DFT results

Calculations on a surface Ti atom (bonded to 5 O, and to O of the adsorbate; 1.6 Å below the adsorbate-free surface's top heavy atom) beside intact adsorbed acetylacetone (enol) on hydroxylated anatase TiO2(001), with 4.7 terminal OH per nm² (coverage 0.78 per nm²) with r2SCAN+rVV10 (remark: the real surface's full reconstruction is left out) yield a shortest bond length Ti-O of 1.81 Å, a longest bond length Ti-O of 1.99 Å and a bond length Ti-O (to the adsorbate) of 2.22 Å. With r2SCAN+rVV10, we obtain for a Ti atom (in C6H14O2Ti; bonded to 2 O, and to 3 O of the surface) of the adsorbed product of the step O-H* + O-Ti(OiPr)3* → (O)2Ti(OiPr)2* + iPrOH (earlier: Ti(OiPr)4 binds at O-H and loses OiPr as iPrOH) on hydroxylated monoclinic HfO2(-111) surface (2.3 terminal OH/nm², 2.3 bridging OH/nm²) (coverage 0.76 per nm²) (remark: the product may have lower forms) a shortest bond length Ti-O of 1.79 Å, a longest bond length Ti-O of 2.01 Å, a shortest bond length Ti-O (to the surface) of 1.75 Å, a longest bond length Ti-O (to the surface) of 2.29 Å and a height above the adsorbate-free surface's top heavy atom of 0.3 Å.